First-principles data

[r2SCAN meta-GGA] Mn2NTi4 in Fd-3m, neutral Mn vacancy defect, in the manganese-rich limit: E_f = 1.20 eV